Simulation summary

At the r2SCAN+rVV10 level, Cmcm ScGe(111) on P63/mmc Mg(10-10) shows an interface separation energy of 1.43 J/m2, a shortest interatomic distance across the interface of 2.64 Å and a work function difference (ScGe minus Mg) of 0.518 eV.
At the HSE06 + spin-orbit coupling level, the interface of GaAs₁₋ₓSbₓ (x = 0.5) with Al₀.₃₁₂₅Ga₀.₆₈₇₅As₀.₇₅Sb₀.₂₅ on a (001) InP substrate shows a conduction band lineup (Al₀.₃₁₂₅Ga₀.₆₈₇₅As₀.₇₅Sb₀.₂₅ measured from GaAs₀.₅Sb₀.₅) of 0.0797 eV, a valence band lineup (GaAs₀.₅Sb₀.₅ measured from Al₀.₃₁₂₅Ga₀.₆₈₇₅As₀.₇₅Sb₀.₂₅) of 0.228 eV, a theoretical Eg(GaAs₀.₅Sb₀.₅) of 0.741 eV and a theoretical Eg(Al₀.₃₁₂₅Ga₀.₆₈₇₅As₀.₇₅Sb₀.₂₅) of 1.05 eV.
According to DFT-r2SCAN, the titanium carbide Ti₆C₅ (space group C2/m) has a shear modulus of 173 GPa and an elastic modulus (E) of 409 GPa.
At the r2SCAN+rVV10 with HSE06 band edges level, the CaHI(001) (P4/nmm)/ZnCl₂(010) (Pna2₁) interface shows a valence band lineup (CaHI measured from ZnCl₂) of 2.40 eV and a conduction band lineup (CaHI measured from ZnCl₂) of 0.750 eV.
At the r2SCAN+rVV10 with HSE06 band edges level, the GdNbO₄(010) (C2/c)/La₂SiO₅(100) (P2₁/c) interface (remark: 4f levels left out) shows a valence band lineup (GdNbO₄ measured from La₂SiO₅) of -0.690 eV and a conduction band lineup (GdNbO₄ measured from La₂SiO₅) of -1.75 eV.
At the r2SCAN+rVV10 level, Lu₂Ti₂O₇(100) (Fd3̄m)/BN(100) (F4̄3m) shows an interface separation energy of 3.16 J/m2 and a shortest interatomic distance across the interface of 1.44 Å.
According to r2SCAN+rVV10 with HSE06 band edges, a film of Hf(0001) (P6₃/mmc) on BeO(101̄0) (P6₃mc), fit 3 (remark: this method failed a lab check: a barrier's change between two metals on one substrate) has a barrier height ΦBn of 4.53 eV and a barrier height ΦBp of 5.06 eV.
According to r2SCAN+rVV10 with HSE06 band edges, the ZrSe₂(0001) (P3̄m1)/CaGa₂As₂(101̄4) (R3̄m) interface has a valence band lineup (ZrSe₂ measured from CaGa₂As₂) of -1.30 eV and a conduction band lineup (ZrSe₂ measured from CaGa₂As₂) of -0.854 eV.
According to DFT-r2SCAN, the magnesium ruthenium silicide MgRu₂Si (space group Cmcm) has a bulk modulus B of 164 GPa.
According to r2SCAN+rVV10 with HSE06 band edges, the FeSi(100) (P2₁3)/Cu₂ZnSiTe₄(001) (I4̄2m) interface has a valence band lineup (FeSi measured from Cu₂ZnSiTe₄) of -0.0859 eV and a conduction band lineup (FeSi measured from Cu₂ZnSiTe₄) of 0.491 eV.
According to r2SCAN+rVV10 with HSE06 band edges, a film of SrPd₅(0001) (P6/mmm) on Sr₃V₂O₈(0001) (R3̄m) (remark: this method failed a lab check: a barrier's change between two metals on one substrate) has a barrier height ΦBn of 1.70 eV and a barrier height ΦBp of 3.54 eV.
At the r2SCAN with HSE06 band edges level, RhSi on top of In₂AsP(001) (remark: this method failed a lab check: a barrier's change between two contacts on one III–V crystal; this method failed a lab check: a barrier's change between two nitrides or other such compounds on Si or Ge) shows a barrier height ΦBn of -0.00827 eV and a barrier height ΦBp of 0.759 eV.
At the r2SCAN+rVV10 level, Ir(001) deposited on Zr-terminated orthorhombic perovskite-type SrZrO₃(101) shows an interfacial spacing d of 2.07 Å.
According to r2SCAN+rVV10 with HSE06 band edges, Fd-3m ZnGa2O4(111) on I41/a SrAu2O4(100) has a valence band lineup (ZnGa₂O₄ measured from SrAu₂O₄) of -0.941 eV and a conduction band lineup (ZnGa₂O₄ measured from SrAu₂O₄) of 0.349 eV.
According to r2SCAN+rVV10, SrP3 (space group C2/m) has a shear modulus of 32 GPa and an elastic modulus (E) of 80 GPa.
According to r2SCAN+rVV10 with HSE06 band edges, the GeO₂(100) (P4₂/mnm)/HgCdTe₂(100) (P4̄m2) [zincblende (110)] interface has a valence band lineup (GeO₂ measured from HgCdTe₂) of -3.93 eV and a conduction band lineup (GeO₂ measured from HgCdTe₂) of -0.614 eV.